{"formula": "magnesium zirconate", "sg": "Pnma", "xc": "optPBE-vdW", "hole effective mass (harmonic mean over directions) [m_e]": 0.897}
{"formula": "HfZr5TiN7", "sg": "Cm", "case": "Cl substituting for N (site 2 of 7), 1 in 21", "xc": "HSEsol", "N(E) within ~0.4 eV of EF [states/eV per atom]": 0.298}